Computed values

hydroxylated m-HfO₂(-111) slab with 2.3 singly coordinated and 2.3 bridge-bonded OH groups per nm² of surface, surface O atom (bonded to Hf, and to Hf of the adsorbate; accepting an H bond from O; level with the adsorbate-free surface's top heavy atom) beside the adsorbed product of the step O-Hf(NEtMe)3* → O-HfH(NEtMe)2* + MeN=CHMe (earlier: Hf(NEtMe)4 binds at O-H and loses NEtMe as HNEtMe), adsorbed at an areal density of 0.76/nm² by r2SCAN+rVV10 (remark: the product may have lower forms) → internuclear distance of the oxygen-hafnium bond 2.06 Å, r(O_surf–Hf_ads) 1.90 Å, hydrogen-bond distance to the H of the donor O–H group 2.03 Å